We ran r2SCAN+rVV10 on BrCl₂ScY (space group C2/m) and found that its conduction-band effective mass is 2.00 mₑ.
We ran r2SCAN on FePdV₂ (space group P4/mmm) and found that its V_zz at the Pd nucleus is 3.25 ×10²¹ V/m², its Pd quadrupolar asymmetry parameter η_Q is 0.00, its Pd NQCC (absolute value) is 51.9 MHz and its max. NQR freq. (Pd) is 15.6 MHz.
We ran HSE06 on Ag₅Ca₂F₁₂ (space group P1̄) and found that its highest Ag on-site moment magnitude within atom-centered spheres is 0.59 μB and its highest F on-site moment magnitude within atom-centered spheres is 0.12 μB.
When As₄Ni₃ScSr₂ (space group P4̄m2) is calculated with r2SCAN, the computed bandgap energy is 0.00 eV.
We ran r2SCAN on IrMoNi (space group P2₁/m) and found that its reflectance at a wavelength of 450 nm is 64 %, its reflectance at a wavelength of 550 nm is 61 %, its reflectance at a wavelength of 633 nm is 64 % and its reflectance at a wavelength of 650 nm is 64 %.
We ran r2SCAN on Ga₂SbTa₅ (space group Fmmm) and found that its average imaginary part of the interband relative permittivity (800–2500 nm) is 35.
When CeCu₂Se₅Sr₂ (space group C2/m) is calculated with r2SCAN, the energy above the convex hull is 0.0 meV/atom, the cohesive energy is 4.39 eV per atom and the ρ is 5.63 g/cc.
We ran r2SCAN on CoNi₂Pd (space group P4/mmm) and found that its plasma frequency is 6.63 eV, its Fermi-surface rms average of v_F is 4.72 ×10⁵ m/s, its resistivity–mean free path product (ρλ) is 6.49 ×10⁻¹⁶ Ω m², its smallest intraband plasma frequency is 6.07 eV, its highest plasma frequency ω_p in any direction is 6.89 eV and its ρλ product along the best axis is 5.64 ×10⁻¹⁶ Ω m².